[r²SCAN] Fe4AlSi3 [No. 146]: largest atomic moment = 1.57 μB, magnetisation = 0.70 T, size of the spin polarisation at Fermi level = 69 %, lead of parallel spins over the best other order = 30 meV per magnetic atom
[r²SCAN] CrSnF7 [No. 14]: largest atomic moment = 2.38 μB, magnetisation = 0.00 T, lead of parallel spins over the best other order = -14 meV per magnetic atom
[r²SCAN] quadruple perovskite CaCu3V4O12: largest atomic moment = 0.68 μB, magnetisation = 0.06 T, size of the spin polarisation at Fermi level = 100 %
[r²SCAN] GdGe26Si26Bi [No. 160]: largest atomic moment = 6.99 μB, magnetisation = 0.00 T, lead of parallel spins over the best other order = -1 meV per magnetic atom